Simulation summary

According to BLYP, TlGaSe2 in I4/mcm has a formation energy per atom of -0.59 eV per atom.